Simulation summary

formula  symmetry  case  functional  remark  result
hafnium diboride  P6/mmm, hexagonal  dissolved K, chemical-potential range limited by precipitation of the pure elements or by vacancies forming spontaneously, without other compounds as competing phases  DFT (r2SCAN)  this method missed its lab check; may not be converged with the cell's size; this route is in doubt  equilibrium activation energy Q for diffusion via Hf vacancies in the Hf-rich limit, measured from its lowest-energy site 10.60 eV; B-rich equilibrium activation enthalpy of diffusion via V_Hf, with its most stable site as the zero of energy 7.39 eV
hafnium carbide  Fm-3m, cubic  dissolved Mn, chemical-potential range limited by precipitation of the pure elements or by vacancies forming spontaneously, without other compounds as competing phases  RPBE on r²SCAN geometries  the same calculation in r2SCAN missed its lab check; this route is in doubt  equilibrium activation energy Q for diffusion via Hf vacancies in the Hf-rich limit, measured from its lowest-energy site 10.85 eV; C-rich equilibrium activation enthalpy of diffusion via V_Hf, with its most stable site as the zero of energy 9.73 eV